Simulation summary

## Ba3Bi2O (#63)
r2SCAN+rVV10 results
theoretical electronic band gap: 0.00 eV

## AlAs8Ga7 (#216), (110)-oriented surface
r2SCAN+rVV10 results
surface energy per unit area: 0.88 J/m²

## Cd2GaGe2InN6 (#33)
r²SCAN results
ionisation energy of a hydrogen-like donor: 15.3 meV
effective Bohr radius of a hydrogenic donor: 41.1 Å
static relative permittivity εr screening a point charge: 11.4

## Ge3SiO (P3), interstitial H
the study of a defect in HSE06 (with r2SCAN's lattice and size correction) results
depth of the defect donor level from the conduction band edge (HSE06 hybrid functional): 0.29 eV
min(ET − EV, EC − ET) for the deepest defect level in HSE06: 0.29 eV

## AlC3Ti4 (#194)
r²SCAN results
K0: 183 GPa

## BeCdTe4Zn2 (#121)
G0W0 with spin-orbit coupling results
theoretical electronic band gap: 2.58 eV

## CaPd3AlSi (P-6m2)
r²SCAN results
magnetic moment per atom: 0.00 μ_B/atom

## Al6Pd2Pt (#156)
r²SCAN results
K0: 115 GPa

## Ge5SeS4 (C2/m)
HSE06 results
theoretical electronic band gap: 0.14 eV

## Cu2NNi (#123)
r²SCAN results
heat of formation: 0.26 eV/atom

## BCu16Sc8Te32Y7 (#8)
HSEsol results
V/N: 26.4 A^3/atom

## Co3FeGaGeTi2 (#160), (01-15)-oriented surface
r²SCAN results
surface energy per unit area: 2.36 J/m²